Task: estimate the r2SCAN result for CaPd4Zn8 (space group I4/mmm).
Answer: states at the Fermi level 0.39 per eV per atom

Q: What does r2SCAN give for ZnCrSnS₄ (space group Imma, No. 74)?
A: The states at the Fermi level is 0.40 per eV per atom.

Task: estimate the r2SCAN result for BaCaCu₂ (space group Amm2, No. 38).
Answer: states at the Fermi level 0.68 per eV per atom

Q: What does r2SCAN give for BaPdZnIn₂ (space group P4/nmm, No. 129)?
A: The states at the Fermi level is 0.64 per eV per atom.